[r²SCAN+rVV10] orthorhombic BiBr3 (Pnma): net spin moment = 0.00 μB per atom
[DFT-LDA] cubic Ti2WAl (Fm-3m), compare: structure: V0 (LDA) = 15.17 Å3/atom, E_form calculated within the LDA = -0.257 eV/atom
[an independent-particle absorption spectrum (r²SCAN, shifted to HSE06's gap)] goethite (FeO(OH)) (Pnma), gap: HSE06, wavelength: 589, thickness: 500: Abbe number = 14.2
[r²SCAN+rVV10] monoclinic NaRhSi2O6 (C2/c): average volume per atom = 10.6 Å3/atom
[HSE06 hybrid DFT] hexagonal MnF3 (P6/m): theoretical band-gap energy = 2.41 eV
[r2SCAN meta-GGA] cubic MnTiF6 (Fm-3m): crystallographic density Dx = 2.90 g/cm3, atomisation energy per atom = 5.06 eV/atom [measured: MnTiF6 (VF3 type, R-3c): density = 3.09 g/cm³ (powder, X-ray density)]
[r2SCAN meta-GGA] orthorhombic La3Rh5B3 (Pmm2): mismatch between the occupied Rh d states and those of Cu = 0.30 eV
[r²SCAN+U+rVV10] VCl3 (Fddd): crystallographic density Dx = 2.83 g/cm3, energy above the convex hull of competing phases = 5 meV atom⁻¹ [measured: VCl3 (R-3): density = 2.82 g/cm³ (293 K, pyknometry)]
[DFT (PBE)] scheelite-type CaZnF4: net spin moment = 0.00 μB per atom
[DFT (PBE)] cubic Laves phase GdMg2: B0 = 38 GPa
[DD-r²SCANH with spin-orbit coupling] Na2SrP4O12 (P4/nbm): energy by which the lowest direct gap exceeds the band gap with the DD-r2SCANH functional = 0.00 eV
[DFT (PBE)] hexagonal LiAu3Sn4 (P63mc): crystallographic density Dx = 9.35 g/cm3, energy above the convex hull of competing phases = -30 meV atom⁻¹, atomisation energy per atom = 3.21 eV/atom, density of states at the Fermi level = 0.30 per eV per atom
[DD-r²SCANH with spin-orbit coupling] KTP-type RbGeO(PO4): energy by which the lowest direct gap exceeds the band gap with the DD-r2SCANH functional = 0.00 eV
[r²SCAN+rVV10] CsNi2As2 (I4/mmm): average volume per atom = 22.3 Å3/atom
[r2SCAN meta-GGA] orthorhombic NaTlS2 (Fdd2): net spin moment = 0.00 μB per atom
[r2SCAN meta-GGA] LuYFe3Co (R-3m): site magnetic moment (max.) = 2.64 Bohr magnetons, saturation magnetic polarisation Js = 0.84 T, magnitude of the spin polarisation P at the Fermi energy = 4 %, energy of the lowest non-ferromagnetic order relative to the ferromagnetic state = 123 meV per magnetic atom